Simulation summary

## Ni3S4 in I41/amd, cobalt dopant on a nickel site (Co_Ni) (6-fold site), 1/12 substitution
revPBE results
density of states within about 0.4 eV of the Fermi level: 0.553 states/eV per atom

## CuAl2 in P-3m1, +2% biaxial strain in the (0001) plane ({111} of the parent cubic lattice)
DFT-PBEsol results
remark: doubtful
density of states within about 0.4 eV of the Fermi level: 0.300 states/eV per atom

## Zr4CN3 in C2/m, sulfur dopant on a nitrogen site (S_N) (site 2 of 2), doped with 16.7% sulfur
r2SCAN+D3(BJ) results
remark: doubtful: the average over energy may be far from the value at the Fermi level itself, and can even change the other way
density of states within about 0.4 eV of the Fermi level: 0.273 states/eV per atom

## B2 MgAu in Pm-3m, neutral Mg vacancy, 32-atom cell
revPBE results
remark: doubtful
density of states within about 0.4 eV of the Fermi level: 0.300 states/eV per atom

## WNbS2Se2 in P3m1, neutral sulfur on the tungsten site (S_W), 24 atoms/cell
DFT-PBEsol results
density of states within about 0.4 eV of the Fermi level: 0.548 states/eV per atom

## Ni2Co3Si10 in C2/m
DFT-PBE results
density of states within about 0.4 eV of the Fermi level: 0.225 states/eV per atom

## Ti2Zr2NbHfN6 in Pm, tin dopant on a zirconium site (Sn_Zr) (site 1 of 2), 1/4 substitution
DFT (r2SCAN) results
density of states within about 0.4 eV of the Fermi level: 0.386 states/eV per atom

## PbSi3C3Sn, phosphorus dopant on a carbon site (P_C) (site 1 of 3) in a sheet, doped with 16.7% phosphorus
PW91 results
remark: doubtful
density of states within about 0.4 eV of the Fermi level: 0.110 states/eV per atom

## Sn3Mn6YSiGe2 in P-6m2
DFT-PBEsol results
density of states within about 0.4 eV of the Fermi level: 0.562 states/eV per atom
spin polarisation near the Fermi level: -3.43 %
largest spin moment on one atom: 2.090 μB

## ordered Ta0.25Nb0.75C in C2/m, hydrogen dopant on a carbon site (H_C) (next to 4 Nb and 2 Ta), doped with 6.25% hydrogen
DFT-PBEsol results
density of states within about 0.4 eV of the Fermi level: 0.361 states/eV per atom

## AlTaTiC in P-3m1, gallium dopant on an aluminum site (Ga_Al), 1/8 substitution
DFT-PBE results
density of states within about 0.4 eV of the Fermi level: 0.327 states/eV per atom

## Pb4NiRh in I422
DFT-PBE results
density of states within about 0.4 eV of the Fermi level: 0.663 states/eV per atom
shear modulus (Hill average): 27.27 GPa
Young's modulus (Hill average): 72.76 GPa
elastic constant C11: 119.4 GPa
elastic constant C12: 48.15 GPa
elastic constant C13: 52.12 GPa

## Sn2Au7Cs4 in R-3m
DFT (r2SCAN) results
density of states within about 0.4 eV of the Fermi level: 0.258 states/eV per atom

## TiWAl6 in Cmmm, neutral Al vacancy (site 3 of 3), 32-atom cell
DFT-PBEsol results
density of states within about 0.4 eV of the Fermi level: 0.362 states/eV per atom

## MnCoSb6 in C2/m, neutral Co-on-Mn antisite, 32-atom cell
DFT-PBEsol results
density of states within about 0.4 eV of the Fermi level: 0.400 states/eV per atom
spin polarisation near the Fermi level: -65.05 %
net spin moment of the cell: 5.971 μB
largest spin moment on one atom: 2.160 μB

## SnZnAs2 in R3m, tellurium dopant on an arsenic site (Te_As) (next to 1 Sn and 3 Zn), 1/14 substitution
DFT-PBEsol results
density of states within about 0.4 eV of the Fermi level: 0.143 states/eV per atom

## Al10WNb in P312, neutral missing aluminum atom (V_Al) (site 3 of 5), 36 atoms/cell
SCAN results
remark: doubtful
density of states within about 0.4 eV of the Fermi level: 0.305 states/eV per atom

## Sn2AuLi in P-3m1
DFT (LDA) results
density of states within about 0.4 eV of the Fermi level: 0.359 states/eV per atom

## NiAs-type AlAs
PBE+D3(BJ) results
density of states within about 0.4 eV of the Fermi level: 0.211 states/eV per atom

## VTaN2 in P-6
DFT (LDA) results
density of states within about 0.4 eV of the Fermi level: 0.225 states/eV per atom

## Ag6SbAsO8 in P23
DFT-PBEsol results
density of states within about 0.4 eV of the Fermi level: 0.372 states/eV per atom
energy of mixing from Ag3AsO4 and Ag3SbO4 in the P-43n structure: 4.899 meV/atom

## Ga2InAsSb2 in P3m1, selenium dopant on an antimony site (Se_Sb) (next to 1 Ga and 3 In), 1/8 substitution
BLYP results
density of states within about 0.4 eV of the Fermi level: 0.110 states/eV per atom

## Si3GeSn2 in P3m1, bismuth dopant on a tin site (Bi_Sn) (site 1 of 2), doped with 25% bismuth
DFT (LDA) results
density of states within about 0.4 eV of the Fermi level: 0.255 states/eV per atom

## Ta3Ti3C4Si2 in P3m1
DFT (r2SCAN) results
density of states within about 0.4 eV of the Fermi level: 0.348 states/eV per atom

## AlB2N2P in Imm2, neutral missing boron atom (V_B) (next to 4 N), 30 atoms/cell
DFT-PBEsol results
density of states within about 0.4 eV of the Fermi level: 0.079 states/eV per atom

## Ir2RuSi6 in P-3m1, neutral missing iridium atom (V_Ir), 36 atoms/cell
DFT-PBEsol results
density of states within about 0.4 eV of the Fermi level: 0.353 states/eV per atom

## Au in Fm-3m
DFT (LDA) results
density of states within about 0.4 eV of the Fermi level: 0.280 states/eV per atom

## NbTi6N7 in R-3m
DFT (LDA) results
density of states within about 0.4 eV of the Fermi level: 0.434 states/eV per atom

## Ag3Sb in Pmm2
PBE+SOC results
density of states within about 0.4 eV of the Fermi level: 0.272 states/eV per atom

## NbCrSe4, sheet
PW91 results
density of states within about 0.4 eV of the Fermi level: 0.380 states/eV per atom
spin polarisation near the Fermi level: 4.61 %
largest spin moment on one atom: 2.758 μB

## NiPtTe2 in P-3m1, neutral platinum on the nickel site (Pt_Ni), 36 atoms/cell
DFT-PBEsol results
density of states within about 0.4 eV of the Fermi level: 0.638 states/eV per atom

## Ta2Mo2S7Se in P3m1, neutral missing molybdenum atom (V_Mo) (site 2 of 2), 36 atoms/cell
rev-vdW-DF2 results
density of states within about 0.4 eV of the Fermi level: 0.399 states/eV per atom